First-principles data

With PET-OMAD-S (machine-learned potential), we obtain for PdSeS [P21/c] a shear modulus (Hill average) of 19.50 GPa and a Young's modulus (Hill average) of 49.56 GPa.
With DFT (PBE), we obtain for ordered K0.5Na0.5H [P4/mmm, no. 123] a shear modulus (Hill average) of 13.49 GPa, a Young's modulus (Hill average) of 32.23 GPa, an energy of mixing from NaH and KH in the Fm-3m structure of 54.59 meV/atom, a Poisson's ratio (Hill average) of 0.195, a longitudinal speed of sound in a polycrystal of 5.007 km/s and a transverse speed of sound in a polycrystal of 3.083 km/s.
Calculations on Cl2 Hf1 N2 Ti1 [Pmm2, no. 25] with PBE+D3(BJ) yield a shear modulus (Hill average) of 34.32 GPa and a Young's modulus (Hill average) of 82.43 GPa.
Calculations on Au1 In1 Te2 [P3m1, no. 156] with PET-OMat-S (machine-learned potential) yield a shear modulus (Hill average) of 8.80 GPa, a Young's modulus (Hill average) of 24.30 GPa, an elastic constant C11 of 61.22 GPa, an elastic constant C12 of 41.75 GPa, an elastic constant C13 of 14.43 GPa and an elastic constant C33 of 52.59 GPa.
Calculations on KBiO3 [R-3] with DFT (PBE) yield a shear modulus (Hill average) of 22.98 GPa, a Young's modulus (Hill average) of 60.04 GPa, an elastic constant C11 of 118.2 GPa, an elastic constant C12 of 60.26 GPa, an elastic constant C13 of 21.12 GPa and an elastic constant C33 of 63.69 GPa.
Calculations on C2 Hf1 Si1 [P63mc, no. 186] with PET-OMat-S (machine-learned potential) yield a shear modulus (Hill average) of 45.70 GPa, a Young's modulus (Hill average) of 125.0 GPa, an elastic constant C11 of 255.2 GPa, an elastic constant C12 of 89.44 GPa, an elastic constant C13 of 119.7 GPa and an elastic constant C33 of 244.2 GPa.
With PET-OMAD-S (machine-learned potential), we obtain for ordered In0.5Ga0.5Sb [P3m1, no. 156] a shear modulus (Hill average) of 21.16 GPa, a Young's modulus (Hill average) of 54.67 GPa, an elastic constant C11 of 71.48 GPa, an elastic constant C12 of 31.98 GPa, an elastic constant C13 of 24.27 GPa and an elastic constant C33 of 89.92 GPa.
Calculations on Al3 As2 Ga3 N4 [Cm, no. 8] with PET-OMAD-S (machine-learned potential) yield a shear modulus (Hill average) of 77.40 GPa, a Young's modulus (Hill average) of 194.7 GPa, a highest zone-centre vibration of the computed cell of 637.2 cm⁻¹, an energy of mixing from GaAlN2 and GaAlAs2 in the P3m1 structure of 160.6 meV/atom, a Poisson's ratio (Hill average) of 0.258 and a longitudinal speed of sound in a polycrystal of 6.931 km/s.
Calculations on Ni1 Ru1 Si2 [P21, no. 4] with MACE-MPA-0 (machine-learned potential) yield a shear modulus (Hill average) of 85.28 GPa, a Young's modulus (Hill average) of 223.9 GPa, a Poisson's ratio (Hill average) of 0.313, a longitudinal speed of sound in a polycrystal of 6.517 km/s, a transverse speed of sound in a polycrystal of 3.403 km/s and an elastic Debye temperature of 492.8 K.
Calculations on Bi1 Sb2 Sc1 Te6 [Pm, no. 6] with MACE-MPA-0+D3(BJ) (machine-learned potential) yield a shear modulus (Hill average) of 18.40 GPa, a Young's modulus (Hill average) of 46.28 GPa, a highest zone-centre vibration of the computed cell of 209.2 cm⁻¹ and an energy of mixing from BiSbTe3 and ScSbTe3 in the P2/m structure of -0.341 meV/atom.
Calculations on Si7Ge [P-43m] with PET-MAD-S 1.6 (machine-learned potential) yield a shear modulus (Hill average) of 54.11 GPa, a Young's modulus (Hill average) of 133.9 GPa, an energy of mixing from Ge and Si in the Fd-3m structure of 0.623 meV/atom, a Poisson's ratio (Hill average) of 0.237, a Vickers hardness (empirical estimate) of 8.171 GPa and a longitudinal speed of sound in a polycrystal of 7.581 km/s.
With DFT (PBEsol), we obtain for Ga1 O3 Y1 [R32, no. 155] a shear modulus (Hill average) of 63.97 GPa, a Young's modulus (Hill average) of 170.8 GPa, an elastic constant C11 of 290.1 GPa, an elastic constant C12 of 148.7 GPa, an elastic constant C13 of 122.5 GPa and an elastic constant C33 of 215.5 GPa.
With PET-OMat-S (machine-learned potential), we obtain for As3 Hg1 Na1 Sb1 Sc3 [R3m, no. 160] a shear modulus (Hill average) of 11.92 GPa, a Young's modulus (Hill average) of 32.72 GPa, a highest zone-centre vibration of the computed cell of 286.7 cm⁻¹ and an energy of mixing from NaSc3HgSb4 and NaSc3HgAs4 in the P-43m structure of -0.861 meV/atom.
Calculations on BaSr2Hg3 [P-3m1] with SevenNet-l3i5 (machine-learned potential) yield a shear modulus (Hill average) of 13.21 GPa, a Young's modulus (Hill average) of 33.77 GPa, a highest zone-centre vibration of the computed cell of 101.1 cm⁻¹, an energy of mixing from SrHg and BaHg in the Pm-3m structure of 7.567 meV/atom, a Poisson's ratio (Hill average) of 0.278 and a longitudinal speed of sound in a polycrystal of 2.417 km/s.
With PET-OMAD-S (machine-learned potential), we obtain for ordered Sn0.875Ge0.125 [P-43m, no. 215] a shear modulus (Hill average) of 18.47 GPa, a Young's modulus (Hill average) of 48.07 GPa, an energy of mixing from Ge and Sn in the Fd-3m structure of 20.47 meV/atom, a Poisson's ratio (Hill average) of 0.301, a Vickers hardness (empirical estimate) of 2.789 GPa and a longitudinal speed of sound in a polycrystal of 3.390 km/s.
With PET-OMat-S (machine-learned potential), we obtain for Co2 Cu11 Ni1 Pt2 [I4/mmm, no. 139] a shear modulus (Hill average) of 56.99 GPa, a Young's modulus (Hill average) of 153.3 GPa, a highest zone-centre vibration of the computed cell of 255.6 cm⁻¹, an energy of mixing from PtCoNi6 and PtCoCu6 in the P4/mmm structure of 4.167 meV/atom, a Poisson's ratio (Hill average) of 0.345 and a longitudinal speed of sound in a polycrystal of 4.726 km/s.